DFT results

According to r2SCAN+rVV10, tetragonal ordered Sn0.5Si0.5O2 (space group I41md, No. 109) (under biaxial strain of +2.4% in the (001) plane, other dimensions fixed) has an average electron effective mass of 0.28 m₀.
According to PBE, rhombohedral InScO3 (space group R32, No. 155) has an average electron effective mass of 0.35 m₀.